Calculated properties

## a-InGaZnO4, O atom (bonded to 2 Ga and 1 Zn; 3.00 Å from the defect) at an O vacancy (charge +2; the missing O was bonded to 1 Ga and 2 Zn; nearest metals Zn at 1.9 Å, Ga at 2.1 Å, Zn at 2.6 Å, Zn at 2.8 Å and Zn at 3.3 Å)
r2SCAN meta-GGA results
remark: not checked against measurements; a learned potential made the glass; without the cell's charged background, about 0.2 eV higher per unit of positive charge; with the core hole its sign may differ
initial-state oxygen 1s core-electron binding energy minus its mean value in the film without defects: 0.67 eV
initial-state O 1s core-level shift (CLS) from the same atom's binding energy in the pristine structure: 0.30 eV